Calculated properties

According to DD-r2SCANH, Mg3InGaO6 [R3m, no. 160] has a calculated band gap of 5.3 eV.
At the PBEsol level, WTi3Si3Ge [Pm, no. 6] shows an energy of formation of -0.4 eV/atom.
According to vdW-DF-C09, Cu3C [P6322] has a volume of 11 Å³/atom.
According to PBEsol, VFeSb [P6_3/mmc, no. 194] (+3% uniaxial strain along [1-100]) has a density of states within about 0.2 eV of the Fermi level of 1.395 states/eV per atom, an energy relative to the unstrained cell of 6.259 meV/atom and a uniaxial stress, positive in tension of 4.218 GPa.
According to r2SCAN, LaHgO6I [P312, no. 149] has a lowest optical phonon at the zone centre (negative if imaginary) of -29.64 cm⁻¹, a mean electronic relative permittivity of 4.014, a long-wavelength refractive index (mean over directions) of 2.004 and a birefringence (extraordinary less ordinary index) of -0.139.
According to r2SCAN+D3(BJ), NaBC [P6_3/mmc, no. 194] has an energy of formation of -0.2 eV/atom.
At the HSE06 level, Ga5N2As3 [R3m, no. 160] shows a calculated band gap of 0.0 eV.
At the r2SCAN level, Ti5In [P-62m, no. 189] (+1% biaxial strain in the (0001) plane, other dimensions held) shows a mean distance to the nearest neighbour of 2.927 Å, a shortest distance from Ti to its first shell of neighbours of 2.921 Å and a longest distance from Ti to its first shell of neighbours of 2.993 Å.
At the PBEsol level, ScTaO4 [I-4m2, no. 119] (remark: without LO-TO splitting) shows a top optical phonon of 676 cm-1.
According to PBEsol+D3(BJ), Mg2Zn2S3Se [Pm, no. 6] (-0.8% uniaxial strain along [010]) has an energy relative to the unstrained cell of 0.282 meV/atom and a uniaxial stress, positive in tension of -0.524 GPa.
At the PBEsol level, RbMgAsCl6 [P312, no. 149] (remark: without LO-TO splitting) shows a top optical phonon of 317 cm-1.
At the LDA level, Ni2Sn3 [P-3m1, no. 164] shows a density of states within about 0.2 eV of the Fermi level of 0.536 states/eV per atom.
At the r2SCAN+SOC level, Ti3Pt5 [P4/mmm, no. 123] (remark: doubtful: it includes the strain energy of another functional's geometry) shows an energy of formation of -1.0 eV/atom.
According to rMS-RPBEl, Y2Ni4Si2AsP [Amm2, no. 38] has a density of states within about 0.4 eV of the Fermi level of 0.480 states/eV per atom and an energy of mixing from YNi2SiP and YNi2SiAs in the I4mm structure of -0.325 meV/atom.
At the HISS level, Sr4La2AlInO2 [I4/mmm, no. 139] shows a lowest optical phonon at the zone centre (negative if imaginary) of -32.55 cm⁻¹.
According to r2SCAN, In2Ga2P3As [Cmm2] has a volume of 24 Å³/atom.